crystal; system; functional; remark; result
Al on Mo's site in amorphous MoN; mean over sites; PBEsol on r2SCAN geometries; "not checked against measurements; a learned potential made the glass"; substitutional formation energy referenced to bulk Al and bulk Mo -0.05 eV
one N atom filling a single Ti vacancy 1.0 Å beneath the Si-terminated (111) facet of TiSi2 (C54); unit cell with a < b < c, N leaves the site during geometry optimization; rev-vdW-DF2; "this method missed its lab check on pure metals; the clean surface is partly reconstructed"; "E_form(N_Ti) with respect to NH3(g) − 3/2 H2(g) and solid Ti 2.14 eV; energy change on moving the impurity to this site from an equivalent site 4.7 Å below the surface -2.11 eV"
Ru in place of one Ta atom 4.0 Å below the Al-terminated Al3Ta(110) surface; -; rev-vdW-DF2; this method missed its lab check on pure metals; substitution energy of Ru for Ta relative to bulk Ru and bulk Ta 0.02 eV
substitutional P at the Ti site 0.4 Å below the Si/Ti-terminated TiSi(210) surface; axes b < c < a; rev-vdW-DF2; this method missed its lab check on pure metals; "E_form(P_Ti) with respect to PH3(g) − 3/2 H2(g) and solid Ti 1.44 eV; energy change on moving the impurity to this site from an equivalent site 5.1 Å below the surface -1.73 eV"